Compound, Space group, Method, Average volume per atom [Å^3/atom]
Ta16Ba13O48, P4/mmm, r2SCAN meta-GGA, 13.9
Al3Mg8Cu4GeSe16, P-42m, r2SCANh, 24.1